Relaxed structures from a DFT study of N on O's site at the perfect basal screw dislocation in ZnO (P63mc)

They can include metastable forms and reference structures, such as a clean host or a free molecule. Learned potentials proposed many of the starting structures, and made any amorphous part.

The defect in the dipole's cell (NO287Zn288, net moment 1 μB), relaxed in r2SCAN:
576
Lattice="16.8602 -15.5683 1.6174 16.7856 15.5684 -1.618 0 0 12.941" pbc="T T T"
O 23.574 7.439 -0.685
Zn 10.483 8.089 -0.653
O 12.348 7.472 -0.467
Zn 21.719 8.089 -0.489
O 21.721 10.07 -0.473
Zn 12.353 10.686 -0.479
O 21.699 4.892 -0.391
Zn 12.356 5.497 -0.397
O 17.965 7.487 -0.39
Zn 16.095 8.102 -0.383
O 16.1 10.077 -0.387
Zn 17.969 10.698 -0.382
O 16.098 4.884 -0.304
Zn 17.964 5.512 -0.302
O 17.965 12.674 -0.304
Zn 16.095 13.292 -0.297
O 12.335 2.276 -0.185
Zn 21.723 2.908 -0.234
O 17.949 2.291 -0.134
Zn 16.085 2.912 -0.126
O 16.138 -0.302 0.132
Zn 18.004 0.326 0.128
O 21.781 -0.286 0.195
Zn 12.383 0.315 0.195
O 3.933 2.285 0.208
Zn 30.113 2.906 0.179
O 18.002 -2.892 0.308
Zn 16.131 -2.275 0.3
O 12.387 -2.911 0.383
Zn 21.753 -2.262 0.406
O 10.538 -0.306 0.412
Zn 23.623 0.382 0.388
O 26.361 2.241 0.391
Zn 7.711 2.864 0.461
O 23.612 -2.878 0.625
Zn 10.53 -2.271 0.58
O 7.711 4.842 0.59
Zn 26.36 5.45 0.602
O 10.526 -5.509 0.676
Zn 23.618 -4.858 0.661
O 27.349 -5.5 0.944
Zn 24.512 8.083 0.93
Zn 6.795 -4.863 0.96
O 6.789 -2.884 1.007
Zn 27.354 -2.272 1.043
O 24.525 4.771 1.009
Zn 9.546 5.475 1.007
O 9.543 7.455 0.967
O 20.771 7.482 1.129
O 13.295 10.068 1.137
Zn 20.779 10.692 1.145
O 29.212 -2.909 1.238
Zn 4.927 -2.276 1.222
O 27.366 -0.31 1.215
Zn 24.577 2.793 1.192
O 13.297 4.875 1.22
Zn 20.768 5.506 1.229
O 15.158 7.479 1.235
Zn 13.29 8.093 1.15
Zn 18.905 8.103 1.229
O 18.909 10.079 1.234
Zn 15.16 10.694 1.232
Zn 6.782 0.35 1.288
O 9.485 2.243 1.253
O 18.899 4.892 1.316
Zn 15.162 5.504 1.315
O 15.159 12.668 1.32
Zn 18.905 13.293 1.316
O 4.938 -0.301 1.432
Zn 29.211 0.313 1.427
O 20.745 2.294 1.401
Zn 13.282 2.907 1.435
O 32.963 -0.303 1.488
Zn 1.184 0.321 1.494
O 15.147 2.286 1.492
Zn 18.891 2.92 1.481
O 15.193 -13.282 1.744
O 18.952 -0.297 1.746
Zn 15.194 0.317 1.748
Zn 18.935 -12.652 1.752
O 13.332 -0.31 1.817
Zn 20.813 0.347 1.799
O 29.186 2.273 1.809
Zn 4.877 2.917 1.828
O 18.946 -10.679 1.918
Zn 15.203 -10.066 1.92
O 15.194 -2.899 1.919
Zn 18.941 -2.27 1.924
O 13.338 -10.694 2.012
Zn 20.812 -10.055 2.003
O 15.198 -8.091 2
Zn 18.944 -7.462 2.007
O 18.946 -5.486 2.004
Zn 15.198 -4.873 2.004
O 20.809 -2.889 2.022
Zn 13.325 -2.28 1.997
O 24.621 -0.286 2.022
Zn 9.549 0.33 2.02
Zn 27.342 2.898 2
O 20.811 -8.081 2.105
Zn 13.329 -7.475 2.082
O 13.333 -5.5 2.099
Zn 20.815 -4.867 2.091
O 6.708 2.25 2.052
O 9.573 -2.895 2.201
Zn 24.568 -2.258 2.237
O 27.327 4.86 2.224
Zn 6.76 5.477 2.212
O 9.575 -8.137 2.266
Zn 24.551 -7.478 2.299
O 24.555 -5.497 2.279
Zn 9.585 -4.871 2.289
O 23.579 7.433 2.543
O 7.732 -5.506 2.577
Zn 26.411 -4.873 2.567
Zn 7.742 -2.252 2.631
O 10.502 4.855 2.624
Zn 23.584 5.452 2.624
Zn 10.484 8.086 2.584
O 26.4 -2.896 2.659
Zn 21.723 8.089 2.744
O 3.986 -2.898 2.836
Zn 26.382 0.328 2.844
O 23.535 2.242 2.829
O 21.713 4.883 2.845
Zn 12.357 5.496 2.839
O 12.349 7.47 2.768
O 17.965 7.485 2.846
O 16.1 10.076 2.848
O 21.723 10.069 2.761
Zn 12.353 10.686 2.757
Zn 30.15 -2.281 2.858
O 7.792 -0.279 2.864
Zn 10.481 2.893 2.872
O 16.099 4.883 2.932
Zn 17.965 5.51 2.935
Zn 16.096 8.101 2.853
Zn 17.969 10.698 2.852
O 17.966 12.674 2.931
Zn 16.096 13.292 2.939
O 30.16 -0.311 3.041
Zn 21.698 2.91 3.015
O 2.128 -0.302 3.109
Zn 3.991 0.335 3.057
Zn 32.022 0.316 3.109
O 12.335 2.275 3.05
O 17.955 2.29 3.102
Zn 16.09 2.91 3.109
O 17.999 -13.28 3.369
Zn 16.134 -12.658 3.362
O 16.139 -0.302 3.367
O 21.76 -0.297 3.425
Zn 12.384 0.315 3.43
Zn 18.006 0.324 3.361
O 3.933 2.286 3.444
Zn 30.126 2.909 3.424
O 16.142 -10.686 3.538
Zn 18.008 -10.058 3.536
O 18.002 -2.891 3.543
Zn 16.132 -2.275 3.534
O 21.752 -10.679 3.621
Zn 12.399 -10.069 3.629
O 18.005 -8.083 3.625
Zn 16.136 -7.466 3.616
O 16.138 -5.491 3.623
Zn 18.006 -4.867 3.62
O 12.387 -2.91 3.618
Zn 21.748 -2.271 3.639
O 10.539 -0.306 3.647
Zn 23.604 0.345 3.597
O 26.315 2.246 3.598
O 12.387 -8.095 3.7
Zn 21.756 -7.468 3.722
O 21.756 -5.489 3.71
Zn 12.389 -4.884 3.714
Zn 7.711 2.864 3.696
Zn 10.53 -2.27 3.815
O 7.711 4.841 3.825
Zn 26.372 5.478 3.844
O 23.612 -8.111 3.918
Zn 10.518 -7.487 3.88
O 10.526 -5.509 3.907
Zn 23.617 -4.86 3.897
O 23.61 -2.88 3.86
O 27.351 -5.504 4.182
Zn 6.796 -4.862 4.194
O 6.79 -2.883 4.241
Zn 9.546 5.474 4.242
O 9.543 7.453 4.203
Zn 24.512 8.084 4.162
Zn 27.356 -2.271 4.279
O 24.538 4.842 4.254
Zn 24.542 2.867 4.408
O 20.774 7.483 4.362
Zn 13.29 8.093 4.386
O 13.295 10.068 4.373
Zn 20.779 10.694 4.378
O 29.212 -2.909 4.474
Zn 4.927 -2.275 4.456
O 27.367 -0.305 4.45
Zn 6.782 0.35 4.524
O 9.485 2.243 4.488
O 13.298 4.874 4.456
Zn 15.162 5.503 4.549
Zn 20.774 5.508 4.462
O 15.158 7.478 4.47
Zn 18.907 8.103 4.463
O 18.909 10.08 4.469
Zn 15.161 10.694 4.467
O 20.754 2.287 4.642
O 18.906 4.889 4.55
O 15.158 12.669 4.555
Zn 18.904 13.294 4.551
O 4.938 -0.301 4.667
O 32.964 -0.304 4.725
Zn 1.185 0.321 4.729
Zn 29.213 0.315 4.661
O 15.149 2.286 4.726
Zn 13.284 2.906 4.67
Zn 18.895 2.916 4.717
O 15.201 -13.284 4.983
Zn 18.935 -12.651 4.987
O 18.949 -0.298 4.983
Zn 15.195 0.317 4.983
Zn 20.812 0.338 5.037
O 29.167 2.277 5.037
O 13.333 -0.309 5.052
Zn 4.877 2.917 5.064
O 13.341 -10.691 5.247
O 18.946 -10.678 5.153
Zn 15.207 -10.063 5.156
Zn 20.812 -10.055 5.239
O 15.199 -8.089 5.235
Zn 18.943 -7.462 5.242
O 18.946 -5.486 5.239
Zn 15.198 -4.873 5.239
O 15.195 -2.898 5.154
Zn 13.326 -2.28 5.232
Zn 18.94 -2.271 5.159
O 24.617 -0.28 5.246
Zn 27.314 2.896 5.214
O 20.811 -8.081 5.341
Zn 13.329 -7.473 5.318
O 13.333 -5.499 5.334
Zn 20.814 -4.868 5.328
O 20.807 -2.891 5.26
Zn 9.55 0.33 5.255
O 6.708 2.25 5.288
O 9.574 -2.895 5.436
Zn 6.76 5.478 5.447
O 9.582 -8.113 5.501
Zn 24.551 -7.478 5.535
O 24.555 -5.498 5.515
Zn 9.586 -4.873 5.522
Zn 24.567 -2.253 5.47
O 27.331 4.857 5.458
O 7.732 -5.504 5.81
Zn 26.41 -4.87 5.802
O 23.575 7.459 5.782
Zn 10.483 8.087 5.819
O 26.399 -2.893 5.893
Zn 7.743 -2.252 5.866
O 10.502 4.854 5.86
Zn 23.581 5.48 5.865
O 23.53 2.25 6.037
O 12.348 7.471 6.003
Zn 21.717 8.098 5.981
O 21.72 10.077 5.996
Zn 12.353 10.687 5.992
O 3.986 -2.896 6.07
Zn 30.15 -2.279 6.094
O 7.792 -0.279 6.099
Zn 26.376 0.332 6.075
Zn 10.481 2.893 6.107
O 21.715 4.889 6.081
Zn 12.356 5.496 6.074
O 17.966 7.484 6.079
Zn 16.097 8.101 6.087
O 16.1 10.077 6.084
Zn 17.969 10.699 6.087
O 16.101 4.883 6.166
Zn 17.967 5.51 6.167
O 17.964 12.675 6.167
Zn 16.095 13.293 6.175
O 2.128 -0.301 6.345
O 30.16 -0.308 6.276
Zn 3.991 0.335 6.293
Zn 32.021 0.317 6.344
O 12.335 2.275 6.285
O 17.956 2.29 6.336
Zn 16.091 2.911 6.343
Zn 21.699 2.916 6.258
O 18.002 -13.28 6.605
Zn 16.138 -12.657 6.601
O 16.139 -0.302 6.603
Zn 18.005 0.325 6.599
O 21.762 -0.296 6.663
Zn 12.384 0.315 6.666
O 3.934 2.286 6.679
Zn 30.115 2.909 6.653
O 16.144 -10.684 6.773
Zn 18.01 -10.057 6.771
O 18.002 -2.891 6.78
Zn 16.132 -2.274 6.77
Zn 23.605 0.356 6.819
O 26.314 2.248 6.827
O 21.752 -10.679 6.856
Zn 12.4 -10.069 6.865
O 12.389 -8.095 6.936
O 18.006 -8.082 6.861
Zn 16.136 -7.465 6.852
O 16.139 -5.49 6.859
O 21.756 -5.488 6.947
Zn 12.391 -4.881 6.95
Zn 18.007 -4.867 6.856
O 12.389 -2.907 6.853
Zn 21.75 -2.27 6.874
O 10.539 -0.306 6.882
Zn 7.712 2.864 6.932
Zn 21.756 -7.467 6.958
Zn 10.531 -2.271 7.049
Zn 10.523 -7.477 7.119
O 10.528 -5.5 7.143
Zn 23.618 -4.858 7.132
O 23.612 -2.878 7.094
O 7.711 4.842 7.061
Zn 26.374 5.481 7.074
O 23.612 -8.11 7.154
O 27.35 -5.503 7.417
Zn 6.796 -4.862 7.429
O 9.543 7.455 7.438
Zn 24.514 8.092 7.401
O 6.79 -2.882 7.476
Zn 27.354 -2.267 7.513
O 24.538 4.85 7.483
Zn 9.546 5.475 7.477
Zn 24.542 2.874 7.619
O 20.771 7.486 7.597
Zn 13.289 8.095 7.621
O 13.294 10.07 7.608
Zn 20.777 10.697 7.615
O 29.211 -2.907 7.709
Zn 4.927 -2.275 7.691
O 27.364 -0.302 7.683
O 9.485 2.242 7.724
O 13.297 4.875 7.691
Zn 20.771 5.512 7.697
O 15.158 7.479 7.704
Zn 18.904 8.105 7.698
O 18.908 10.081 7.704
Zn 15.16 10.695 7.702
Zn 6.782 0.35 7.759
O 18.905 4.891 7.785
Zn 15.162 5.504 7.783
O 15.156 12.67 7.79
Zn 18.904 13.295 7.786
O 4.939 -0.3 7.902
Zn 29.21 0.317 7.895
O 20.75 2.289 7.877
Zn 13.283 2.907 7.904
O 32.962 -0.303 7.96
Zn 1.184 0.322 7.965
O 15.147 2.286 7.959
Zn 18.892 2.918 7.954
O 15.194 -13.282 8.216
Zn 18.936 -12.651 8.224
O 18.95 -0.297 8.22
Zn 15.195 0.318 8.219
O 13.333 -0.308 8.288
Zn 20.813 0.34 8.273
O 29.166 2.278 8.27
Zn 4.878 2.917 8.3
O 18.947 -10.678 8.39
Zn 15.207 -10.063 8.391
O 15.195 -2.898 8.39
Zn 18.941 -2.27 8.395
Zn 27.312 2.9 8.443
O 13.342 -10.691 8.481
Zn 20.813 -10.054 8.475
O 15.199 -8.088 8.47
Zn 18.944 -7.461 8.478
O 18.947 -5.484 8.475
Zn 15.199 -4.872 8.475
O 20.809 -2.887 8.497
Zn 13.326 -2.279 8.468
O 24.617 -0.275 8.477
Zn 9.55 0.329 8.49
O 6.708 2.25 8.523
O 20.811 -8.08 8.577
Zn 13.33 -7.472 8.554
O 13.334 -5.498 8.569
Zn 20.815 -4.866 8.563
O 9.583 -8.109 8.735
O 9.574 -2.892 8.671
Zn 24.567 -2.247 8.703
O 27.333 4.861 8.688
Zn 6.76 5.478 8.682
Zn 24.551 -7.476 8.771
O 24.555 -5.495 8.751
Zn 9.588 -4.868 8.759
O 7.734 -5.497 9.047
Zn 26.41 -4.868 9.036
O 23.573 7.462 9.016
O 26.398 -2.891 9.126
Zn 7.742 -2.253 9.102
O 10.502 4.855 9.095
Zn 23.579 5.481 9.095
Zn 10.483 8.09 9.054
O 23.53 2.26 9.242
O 12.348 7.472 9.238
Zn 21.716 8.1 9.215
O 21.719 10.078 9.232
Zn 12.352 10.689 9.227
O 3.985 -2.893 9.306
Zn 30.148 -2.278 9.329
O 7.792 -0.279 9.335
Zn 26.376 0.343 9.306
Zn 10.48 2.893 9.342
O 21.712 4.892 9.315
Zn 12.356 5.497 9.308
O 17.964 7.487 9.314
Zn 16.095 8.102 9.322
O 16.1 10.078 9.318
Zn 17.968 10.699 9.322
O 16.098 4.884 9.401
Zn 17.963 5.512 9.4
O 17.964 12.675 9.402
Zn 16.095 13.293 9.409
O 30.155 -0.307 9.511
Zn 3.991 0.334 9.528
O 12.335 2.276 9.52
Zn 21.698 2.919 9.493
O 2.127 -0.3 9.579
Zn 32.017 0.318 9.579
O 17.95 2.29 9.569
Zn 16.086 2.912 9.578
O 17.998 -13.279 9.84
Zn 16.133 -12.657 9.835
O 16.139 -0.302 9.839
Zn 18.006 0.326 9.836
O 21.765 -0.289 9.9
Zn 12.384 0.315 9.901
O 3.933 2.285 9.914
Zn 30.11 2.908 9.888
O 16.143 -10.685 10.01
Zn 18.009 -10.057 10.007
O 18.003 -2.891 10.015
Zn 16.132 -2.274 10.006
Zn 23.606 0.371 10.043
O 21.752 -10.679 10.092
Zn 12.402 -10.069 10.099
O 18.006 -8.082 10.096
Zn 16.136 -7.466 10.088
O 16.139 -5.49 10.095
Zn 18.007 -4.866 10.092
O 12.388 -2.908 10.088
Zn 21.751 -2.263 10.11
O 10.539 -0.306 10.118
O 26.314 2.255 10.055
O 12.389 -8.094 10.171
Zn 21.756 -7.464 10.193
O 21.758 -5.485 10.182
Zn 12.391 -4.881 10.186
Zn 7.711 2.864 10.167
O 23.614 -2.871 10.331
Zn 10.53 -2.271 10.287
O 7.711 4.842 10.295
Zn 26.375 5.477 10.304
O 23.612 -8.11 10.389
Zn 10.523 -7.478 10.355
O 10.528 -5.501 10.38
Zn 23.619 -4.852 10.367
Zn 24.512 8.081 10.64
O 27.349 -5.5 10.652
Zn 6.796 -4.862 10.667
O 6.789 -2.882 10.713
Zn 27.351 -2.265 10.747
O 24.54 4.857 10.707
Zn 9.546 5.475 10.712
O 9.543 7.455 10.673
O 20.77 7.487 10.832
O 13.294 10.069 10.842
O 29.207 -2.906 10.944
Zn 4.927 -2.276 10.927
O 27.354 -0.299 10.919
Zn 24.527 2.873 10.852
O 13.297 4.875 10.926
Zn 20.765 5.512 10.93
O 15.158 7.479 10.94
Zn 13.289 8.094 10.855
Zn 18.903 8.105 10.933
O 18.907 10.081 10.939
Zn 15.16 10.695 10.937
Zn 20.777 10.695 10.852
Zn 6.782 0.35 10.994
O 9.485 2.243 10.959
O 18.898 4.894 11.019
Zn 15.162 5.504 11.019
O 15.157 12.67 11.025
Zn 18.904 13.294 11.021
O 4.938 -0.301 11.138
Zn 29.205 0.316 11.132
O 20.731 2.29 11.103
Zn 13.282 2.907 11.14
O 32.962 -0.302 11.194
Zn 1.183 0.322 11.2
O 15.146 2.286 11.196
Zn 18.881 2.922 11.189
O 15.19 -13.282 11.451
Zn 18.935 -12.651 11.458
O 13.333 -0.309 11.523
O 18.953 -0.297 11.456
Zn 15.194 0.318 11.453
Zn 20.814 0.344 11.511
O 29.161 2.277 11.506
Zn 4.877 2.917 11.534
O 18.947 -10.678 11.624
Zn 15.204 -10.065 11.627
O 15.194 -2.899 11.625
Zn 18.941 -2.27 11.631
O 13.339 -10.693 11.718
Zn 20.812 -10.054 11.709
O 15.198 -8.09 11.706
Zn 18.944 -7.46 11.713
O 18.948 -5.484 11.71
Zn 15.198 -4.873 11.711
O 20.811 -2.884 11.733
Zn 13.325 -2.28 11.704
O 24.599 -0.26 11.727
Zn 9.549 0.33 11.725
Zn 27.301 2.891 11.679
O 20.811 -8.08 11.811
Zn 13.328 -7.475 11.791
O 13.333 -5.5 11.806
Zn 20.816 -4.863 11.799
O 6.708 2.25 11.758
O 9.573 -2.897 11.908
Zn 24.559 -2.239 11.944
O 27.324 4.852 11.925
Zn 6.76 5.478 11.917
O 9.583 -8.111 11.971
Zn 24.551 -7.476 12.005
O 24.555 -5.495 11.984
Zn 9.586 -4.874 11.996
O 7.732 -5.505 12.285
Zn 26.408 -4.864 12.271
Zn 7.743 -2.253 12.337
O 10.502 4.855 12.33
Zn 23.576 5.455 12.33
O 26.391 -2.885 12.361
O 3.985 -2.896 12.542
N 23.553 2.271 12.479
Zn 30.149 -2.279 12.563
O 7.792 -0.28 12.57
Zn 26.38 0.339 12.55
Zn 10.48 2.894 12.577
O 30.156 -0.308 12.744
O 2.127 -0.301 12.814
Zn 3.991 0.334 12.763
Zn 32.019 0.317 12.814
O 17.998 -13.28 13.074
Zn 16.133 -12.657 13.068
O 16.142 -10.685 13.244
Zn 18.008 -10.057 13.242
O 21.752 -10.679 13.327
Zn 12.394 -10.074 13.336
O 18.006 -8.083 13.33
Zn 16.136 -7.467 13.323
O 16.139 -5.491 13.329
Zn 18.006 -4.867 13.326
O 12.386 -8.099 13.408
Zn 21.756 -7.467 13.427
O 21.757 -5.488 13.416
Zn 12.388 -4.884 13.421
O 23.612 -8.11 13.624
Zn 10.518 -7.489 13.595
